Relaxed structures from a DFT study of the Ga vacancy at the perfect basal screw dislocation in GaN (P63mc)

They can include metastable forms and reference structures, such as a clean host or a free molecule. Learned potentials proposed many of the starting structures, and made any amorphous part.

The defect in the dipole's cell (Ga287N288, net moment 1 μB), relaxed in r2SCAN:
575
Lattice="16.6421 -15.5336 1.5917 16.5744 15.5336 -1.592 0 0 12.7345" pbc="T T T"
Ga 10.369 8.062 -0.574
Ga 21.434 8.081 -0.59
N 12.211 7.439 -0.45
N 21.437 10.035 -0.53
Ga 12.216 5.492 -0.415
Ga 17.728 5.514 -0.391
N 17.733 7.462 -0.447
Ga 15.893 8.093 -0.407
N 15.898 10.042 -0.378
Ga 12.213 10.663 -0.424
Ga 17.737 10.681 -0.401
N 15.893 4.869 -0.347
N 17.734 12.632 -0.31
Ga 15.895 13.267 -0.255
N 12.198 2.261 -0.206
Ga 15.875 2.92 -0.203
Ga 17.708 0.336 0.032
N 15.893 -0.318 0.092
Ga 12.233 0.316 0.155
N 3.863 2.277 0.225
Ga 29.736 2.912 0.214
N 17.755 -2.902 0.31
Ga 15.918 -2.267 0.275
N 26.007 2.231 0.349
N 12.239 -2.919 0.366
Ga 21.482 -2.26 0.432
N 10.425 -0.324 0.358
Ga 10.408 -2.268 0.508
N 10.398 -5.504 0.617
Ga 7.607 2.905 0.577
N 7.608 4.853 0.64
Ga 26.038 5.482 0.559
Ga 24.194 2.873 0.723
Ga 23.311 -4.837 0.782
N 24.201 4.826 0.809
Ga 24.196 8.077 0.798
Ga 6.698 -4.849 0.895
N 6.689 -2.895 0.942
N 23.307 -2.876 0.875
N 27.024 -5.529 1.038
Ga 9.439 5.485 0.988
N 9.428 7.437 1.003
N 20.497 7.471 1.02
Ga 20.486 5.53 1.075
Ga 13.132 8.085 1.149
Ga 18.656 8.1 1.137
Ga 20.505 10.677 1.082
Ga 4.855 -2.271 1.165
Ga 27.028 -2.287 1.223
N 9.39 2.246 1.239
N 20.45 2.297 1.199
N 13.141 4.857 1.196
N 18.652 4.884 1.204
Ga 14.974 5.504 1.238
N 14.973 7.454 1.186
N 13.137 10.034 1.171
N 18.663 10.048 1.177
Ga 14.973 10.678 1.22
N 28.867 -2.923 1.294
Ga 6.644 0.353 1.317
Ga 18.62 2.937 1.324
N 14.973 12.628 1.325
Ga 18.661 13.268 1.287
N 4.842 -0.32 1.399
N 14.961 2.272 1.411
Ga 13.128 2.91 1.375
N 27.057 -0.338 1.466
N 32.54 -0.317 1.516
Ga 1.153 0.331 1.51
Ga 28.864 0.317 1.525
Ga 20.439 0.363 1.548
N 18.646 -0.312 1.635
N 15.002 -13.259 1.747
Ga 14.986 0.324 1.671
Ga 18.685 -12.607 1.773
N 13.166 -0.323 1.761
N 28.809 2.269 1.8
N 18.698 -10.657 1.926
Ga 15.006 -10.029 1.922
N 15 -2.908 1.885
Ga 13.164 -2.272 1.93
Ga 18.688 -2.262 1.886
Ga 9.442 0.317 1.942
Ga 4.795 2.93 1.856
Ga 26.969 2.905 1.928
N 13.168 -10.673 1.973
Ga 20.533 -10.013 2.02
N 15.001 -8.079 1.988
Ga 13.159 -7.449 2.04
Ga 18.692 -7.43 2.02
N 18.696 -5.48 2.003
Ga 15.002 -4.857 1.979
N 20.53 -2.885 2.031
N 6.589 2.242 2.04
N 20.532 -8.064 2.124
N 13.165 -5.5 2.051
Ga 20.536 -4.839 2.097
N 9.46 -2.907 2.139
N 26.979 4.853 2.122
N 9.459 -8.097 2.188
Ga 9.467 -4.858 2.22
Ga 6.659 5.492 2.223
Ga 24.233 -7.443 2.366
N 24.243 -5.485 2.392
N 23.187 2.323 2.418
Ga 23.273 5.485 2.426
N 23.269 7.441 2.41
N 7.63 -5.5 2.459
Ga 7.639 -2.255 2.523
Ga 24.293 -2.292 2.545
Ga 26.097 -4.888 2.622
N 10.383 4.847 2.614
Ga 10.367 8.071 2.612
Ga 21.433 8.094 2.599
N 7.69 -0.314 2.75
Ga 21.365 2.978 2.741
N 21.417 4.906 2.664
N 12.208 7.443 2.733
N 17.735 7.463 2.737
N 21.437 10.045 2.655
N 26.116 -2.958 2.777
N 3.922 -2.904 2.755
Ga 10.372 2.903 2.828
N 15.897 4.868 2.838
Ga 12.215 5.495 2.768
Ga 17.73 5.515 2.798
Ga 15.894 8.094 2.776
N 15.9 10.043 2.803
Ga 12.209 10.67 2.762
Ga 17.738 10.684 2.782
Ga 29.775 -2.272 2.912
Ga 23.034 0.496 2.902
N 17.737 12.633 2.872
Ga 15.9 13.268 2.927
N 24.498 -0.487 3
Ga 3.905 0.342 3.04
N 12.198 2.261 2.976
N 17.718 2.281 2.951
Ga 15.883 2.918 2.985
N 2.084 -0.316 3.071
N 29.78 -0.32 3.111
Ga 26.149 0.329 3.123
Ga 31.612 0.324 3.127
N 21.367 -0.301 3.204
Ga 17.752 0.334 3.224
N 17.759 -13.256 3.34
N 15.925 -0.313 3.275
Ga 12.233 0.317 3.337
Ga 15.928 -12.615 3.351
N 3.861 2.277 3.407
Ga 29.749 2.916 3.393
N 15.934 -10.665 3.501
Ga 17.77 -10.019 3.52
N 12.24 -2.917 3.547
N 17.764 -2.893 3.492
Ga 15.924 -2.264 3.457
N 10.425 -0.323 3.54
N 26.039 2.274 3.543
N 21.461 -10.654 3.612
Ga 12.242 -10.034 3.583
N 12.233 -8.083 3.639
N 17.767 -8.07 3.602
Ga 15.927 -7.438 3.579
N 15.93 -5.489 3.573
Ga 12.239 -4.863 3.646
Ga 17.768 -4.845 3.581
Ga 21.473 -2.253 3.629
Ga 21.461 -7.431 3.734
N 21.467 -5.475 3.718
Ga 10.409 -2.267 3.689
Ga 26.048 5.503 3.744
Ga 10.393 -7.448 3.765
N 10.399 -5.497 3.799
Ga 7.606 2.905 3.759
N 7.608 4.853 3.822
N 23.295 -8.09 3.928
Ga 23.305 -4.846 3.978
Ga 24.221 2.89 3.969
N 24.211 4.846 4.005
Ga 24.202 8.101 3.982
Ga 6.699 -4.845 4.075
N 6.689 -2.892 4.123
N 23.286 -2.883 4.103
N 27.018 -5.514 4.229
Ga 9.44 5.481 4.171
N 9.431 7.43 4.184
N 20.497 7.475 4.206
Ga 4.855 -2.27 4.347
Ga 20.488 5.533 4.268
Ga 13.133 8.085 4.33
Ga 18.656 8.102 4.322
N 13.142 10.034 4.349
Ga 20.504 10.683 4.267
Ga 27.011 -2.267 4.413
N 9.389 2.246 4.421
N 20.473 2.296 4.394
N 13.14 4.858 4.378
N 18.659 4.88 4.389
Ga 14.974 5.504 4.421
N 14.974 7.454 4.368
N 18.664 10.049 4.361
Ga 14.979 10.676 4.402
N 28.85 -2.91 4.486
Ga 6.643 0.353 4.5
Ga 18.636 2.929 4.518
N 14.984 12.625 4.506
Ga 18.662 13.27 4.471
N 4.84 -0.319 4.58
N 14.959 2.272 4.591
Ga 13.127 2.911 4.557
N 27.045 -0.313 4.722
N 32.551 -0.316 4.69
Ga 1.159 0.332 4.689
Ga 28.879 0.324 4.738
N 18.695 -0.301 4.839
Ga 14.991 0.324 4.848
Ga 20.519 0.365 4.819
N 15.007 -13.259 4.93
N 13.169 -0.322 4.94
Ga 18.681 -12.608 4.952
N 28.837 2.277 4.987
Ga 4.794 2.929 5.039
N 18.693 -10.659 5.107
Ga 15.012 -10.026 5.103
N 15.001 -2.907 5.064
Ga 13.165 -2.27 5.111
Ga 18.685 -2.253 5.077
Ga 9.441 0.316 5.124
Ga 27.017 2.943 5.105
N 13.175 -10.668 5.153
Ga 20.53 -10.019 5.2
N 15.005 -8.077 5.17
Ga 13.165 -7.441 5.221
Ga 18.69 -7.432 5.202
N 13.167 -5.494 5.233
N 18.693 -5.481 5.185
Ga 15.005 -4.855 5.161
N 20.521 -2.873 5.22
N 6.588 2.243 5.223
N 20.526 -8.074 5.302
Ga 20.53 -4.836 5.287
N 9.46 -2.9 5.321
N 26.999 4.884 5.301
N 9.462 -8.079 5.372
Ga 9.471 -4.848 5.403
Ga 6.658 5.488 5.407
Ga 24.237 -7.463 5.545
N 7.633 -5.483 5.643
N 24.248 -5.511 5.566
N 23.24 2.282 5.633
Ga 23.275 5.533 5.601
N 23.267 7.475 5.589
Ga 7.638 -2.255 5.707
Ga 26.081 -4.87 5.806
Ga 24.242 -2.28 5.778
N 10.383 4.845 5.797
N 21.435 4.906 5.847
Ga 10.366 8.072 5.789
Ga 21.428 8.103 5.786
N 21.434 10.052 5.841
N 3.923 -2.9 5.939
N 7.688 -0.313 5.933
Ga 21.403 2.974 5.925
N 12.208 7.444 5.914
N 17.735 7.46 5.92
Ga 12.218 10.663 5.942
N 26.075 -2.907 5.969
Ga 10.371 2.902 6.011
N 15.896 4.868 6.021
Ga 12.214 5.495 5.95
Ga 17.731 5.511 5.982
Ga 15.895 8.092 5.96
N 15.903 10.04 5.987
Ga 17.74 10.683 5.967
Ga 29.791 -2.269 6.095
N 17.708 2.279 6.129
N 17.742 12.632 6.057
Ga 15.906 13.268 6.111
Ga 3.907 0.342 6.224
N 12.197 2.26 6.158
Ga 15.879 2.917 6.165
N 2.086 -0.314 6.253
N 29.83 -0.32 6.288
Ga 31.645 0.329 6.306
Ga 17.744 0.333 6.401
Ga 26.24 0.393 6.374
N 17.762 -13.256 6.523
Ga 15.932 -12.612 6.534
N 15.915 -0.315 6.451
N 21.464 -0.287 6.475
Ga 12.233 0.316 6.517
Ga 15.921 -2.265 6.64
N 3.862 2.277 6.591
Ga 29.763 2.925 6.585
N 15.934 -10.663 6.685
Ga 17.771 -10.021 6.703
N 12.241 -2.914 6.73
N 17.754 -2.902 6.671
N 10.424 -0.323 6.722
N 26.088 2.319 6.708
N 21.459 -10.655 6.795
Ga 12.26 -10.018 6.764
N 12.242 -8.071 6.821
N 17.767 -8.072 6.785
Ga 15.927 -7.439 6.763
N 15.926 -5.491 6.757
Ga 12.243 -4.86 6.83
Ga 17.764 -4.85 6.765
Ga 21.461 -2.255 6.827
Ga 21.451 -7.454 6.914
Ga 10.402 -7.432 6.947
N 21.448 -5.509 6.894
Ga 10.409 -2.267 6.874
N 24.537 -0.414 6.935
Ga 23.007 0.781 6.909
Ga 7.606 2.904 6.943
Ga 26.088 5.539 6.929
N 10.402 -5.485 6.982
N 7.608 4.852 7.007
N 23.295 -8.093 7.112
Ga 23.283 -4.912 7.136
Ga 24.296 3.054 7.079
N 23.237 -2.984 7.23
N 24.246 4.955 7.165
Ga 24.204 8.094 7.174
Ga 6.7 -4.844 7.263
N 6.689 -2.89 7.309
N 27.02 -5.51 7.396
Ga 9.44 5.481 7.353
N 9.432 7.432 7.364
N 20.498 7.463 7.39
Ga 4.855 -2.269 7.532
Ga 20.495 5.514 7.455
Ga 13.134 8.081 7.515
Ga 18.658 8.097 7.506
N 13.143 10.028 7.533
N 18.665 10.046 7.545
Ga 20.503 10.684 7.454
Ga 27.051 -2.268 7.605
N 9.389 2.245 7.605
N 20.444 2.253 7.554
N 13.138 4.857 7.56
N 18.658 4.874 7.571
Ga 14.972 5.503 7.603
N 14.974 7.452 7.552
Ga 14.98 10.673 7.585
N 28.875 -2.925 7.663
Ga 6.643 0.352 7.685
Ga 13.124 2.909 7.739
Ga 18.634 2.919 7.695
N 14.991 12.621 7.689
Ga 18.662 13.269 7.657
N 4.84 -0.319 7.765
N 14.954 2.27 7.772
N 27.189 -0.326 7.872
N 32.562 -0.316 7.88
Ga 1.167 0.332 7.876
Ga 28.96 0.33 7.924
N 18.636 -0.323 8.016
Ga 14.982 0.321 8.025
N 15.019 -13.256 8.117
Ga 18.682 -12.608 8.137
N 13.162 -0.323 8.122
Ga 20.469 0.296 8.062
N 14.999 -2.91 8.248
N 28.851 2.279 8.178
Ga 4.795 2.929 8.224
N 13.178 -10.662 8.34
N 18.693 -10.659 8.291
Ga 15.016 -10.025 8.29
Ga 15.004 -4.857 8.346
Ga 13.164 -2.271 8.296
Ga 18.677 -2.271 8.261
N 24.602 -0.599 8.329
Ga 9.441 0.316 8.308
Ga 27.018 2.915 8.316
Ga 20.53 -10.022 8.388
N 15.006 -8.076 8.356
Ga 13.165 -7.442 8.41
Ga 18.688 -7.437 8.387
N 13.165 -5.495 8.419
N 18.686 -5.49 8.37
N 20.505 -2.909 8.393
N 6.589 2.242 8.408
N 20.525 -8.078 8.493
Ga 20.527 -4.85 8.467
N 9.461 -2.903 8.507
N 23.229 2.222 8.516
N 26.994 4.857 8.496
N 9.478 -8.056 8.555
Ga 9.472 -4.853 8.591
Ga 6.659 5.488 8.593
Ga 24.235 -7.461 8.734
N 7.633 -5.487 8.83
N 24.244 -5.508 8.751
Ga 24.21 -2.419 8.843
Ga 23.27 5.498 8.798
N 23.266 7.451 8.779
Ga 7.639 -2.255 8.892
Ga 26.094 -4.891 8.988
N 10.382 4.846 8.981
N 21.435 4.855 9.024
Ga 10.369 8.062 8.974
Ga 21.43 8.096 8.967
N 21.435 10.046 9.023
N 3.923 -2.899 9.124
N 26.092 -2.945 9.136
N 7.688 -0.314 9.117
Ga 21.437 2.883 9.062
Ga 12.215 5.491 9.134
N 12.211 7.439 9.099
N 17.733 7.46 9.102
Ga 15.894 8.091 9.144
Ga 12.217 10.659 9.125
Ga 10.371 2.902 9.196
N 15.892 4.867 9.203
Ga 17.727 5.511 9.159
N 15.901 10.04 9.172
Ga 17.739 10.68 9.151
N 17.741 12.63 9.242
Ga 29.799 -2.275 9.28
N 12.197 2.26 9.343
N 17.698 2.273 9.309
Ga 15.873 2.917 9.347
Ga 15.905 13.265 9.298
N 2.088 -0.315 9.443
Ga 3.908 0.342 9.41
Ga 26.128 0.289 9.435
N 29.853 -0.33 9.488
Ga 31.657 0.327 9.501
N 15.889 -0.321 9.636
N 21.398 -0.34 9.636
Ga 17.706 0.324 9.578
N 17.767 -13.255 9.71
Ga 15.937 -12.612 9.723
Ga 12.232 0.315 9.702
Ga 15.916 -2.27 9.826
N 3.864 2.277 9.777
Ga 29.761 2.919 9.78
N 15.936 -10.663 9.872
Ga 17.772 -10.021 9.89
Ga 15.927 -7.44 9.95
N 15.924 -5.493 9.943
Ga 17.763 -4.854 9.95
N 12.24 -2.917 9.915
N 17.751 -2.907 9.861
N 10.423 -0.324 9.907
N 26.012 2.211 9.87
N 21.46 -10.656 9.982
Ga 12.257 -10.03 9.958
N 12.239 -8.081 10.009
N 17.766 -8.074 9.973
Ga 12.241 -4.863 10.017
Ga 21.451 -2.214 9.989
Ga 10.399 -7.442 10.146
Ga 21.458 -7.444 10.1
N 21.461 -5.497 10.08
Ga 10.409 -2.267 10.058
Ga 7.607 2.904 10.128
Ga 26.027 5.466 10.112
N 10.401 -5.493 10.173
Ga 24.152 2.763 10.163
N 7.608 4.852 10.192
N 23.297 -8.094 10.299
Ga 23.293 -4.868 10.33
N 24.198 4.768 10.331
Ga 6.699 -4.846 10.448
N 23.272 -2.915 10.411
Ga 24.199 8.086 10.357
N 6.689 -2.892 10.494
Ga 9.439 5.482 10.538
N 27.024 -5.526 10.582
Ga 20.492 5.504 10.614
N 9.43 7.432 10.55
N 20.497 7.456 10.566
Ga 20.504 10.678 10.637
Ga 4.855 -2.27 10.718
N 20.443 2.284 10.728
N 13.139 4.856 10.745
N 14.973 7.452 10.736
Ga 13.133 8.081 10.699
Ga 18.659 8.094 10.687
N 13.14 10.029 10.719
N 18.664 10.044 10.73
N 28.872 -2.929 10.839
Ga 27.035 -2.288 10.775
N 9.39 2.246 10.79
N 18.65 4.88 10.751
Ga 14.972 5.503 10.787
Ga 14.976 10.675 10.769
Ga 18.661 13.268 10.842
Ga 6.644 0.352 10.869
Ga 13.124 2.909 10.924
Ga 18.623 2.93 10.864
N 14.98 12.624 10.873
N 4.841 -0.32 10.951
N 27.096 -0.347 10.984
N 14.955 2.27 10.959
N 32.562 -0.32 11.075
Ga 1.166 0.332 11.066
Ga 20.404 0.332 11.07
Ga 28.89 0.315 11.072
N 18.6 -0.319 11.202
Ga 14.977 0.321 11.215
N 15.021 -13.257 11.306
Ga 18.685 -12.607 11.324
N 13.158 -0.324 11.309
N 28.805 2.267 11.348
N 14.997 -2.911 11.435
Ga 18.682 -2.267 11.442
Ga 4.796 2.931 11.409
N 13.179 -10.669 11.531
N 18.696 -10.658 11.478
Ga 15.015 -10.027 11.478
N 15.005 -8.078 11.541
Ga 15.002 -4.859 11.531
Ga 13.162 -2.272 11.481
Ga 9.443 0.317 11.493
Ga 26.951 2.88 11.482
Ga 20.532 -10.017 11.573
Ga 13.163 -7.449 11.597
Ga 18.691 -7.435 11.572
N 13.165 -5.5 11.605
N 18.691 -5.488 11.554
Ga 20.531 -4.844 11.649
N 20.518 -2.903 11.588
N 6.589 2.241 11.592
N 9.456 -8.106 11.739
N 20.53 -8.07 11.679
N 9.46 -2.904 11.691
N 26.971 4.832 11.671
Ga 9.469 -4.853 11.776
Ga 6.66 5.493 11.776
Ga 24.235 -7.451 11.918
N 24.245 -5.496 11.937
N 24.519 -0.458 11.944
N 23.169 2.315 11.901
N 7.632 -5.494 12.014
Ga 24.297 -2.31 12.033
Ga 23.273 5.453 11.955
N 23.27 7.42 11.954
Ga 7.639 -2.256 12.076
Ga 22.989 0.439 12.088
Ga 26.099 -4.895 12.172
N 10.382 4.848 12.166
N 21.413 4.892 12.211
N 26.121 -2.967 12.322
N 3.922 -2.903 12.309
N 7.689 -0.314 12.302
Ga 21.352 2.96 12.269
Ga 10.372 2.904 12.381
Ga 29.784 -2.275 12.459
N 17.706 2.283 12.496
N 2.087 -0.317 12.629
Ga 3.907 0.342 12.595
Ga 26.101 0.28 12.624
N 21.384 -0.311 12.747
N 29.8 -0.325 12.654
Ga 31.621 0.324 12.677
N 17.766 -13.255 12.895
Ga 15.936 -12.613 12.91
N 15.937 -10.664 13.058
Ga 12.234 -10.042 13.135
Ga 17.773 -10.02 13.075
Ga 15.927 -7.44 13.134
N 15.927 -5.492 13.127
Ga 17.766 -4.85 13.132
N 21.462 -10.653 13.166
N 12.23 -8.09 13.19
N 17.767 -8.071 13.157
Ga 12.237 -4.867 13.199
Ga 10.389 -7.457 13.318
Ga 21.465 -7.431 13.284
N 21.474 -5.479 13.266
N 23.299 -8.088 13.483
